Simulation summary

We ran TASK on the O interstitial at SiO2/4H-SiC interfaces on the two polar faces (4.9 Å deep on the 4H-SiC side of interface 2, C-face 4H-SiC(000-1)/SiO2, 1 C + 2 Si bonds at q = +2, 3 Si bonds at q = -2) (remark: one site in one model; a metastable level in HSE06; the same calculation in HSE06 missed its lab check) and found that its thermodynamic transition level ε(-1/-2) relative to the 4H-SiC valence band maximum is 1.74 eV.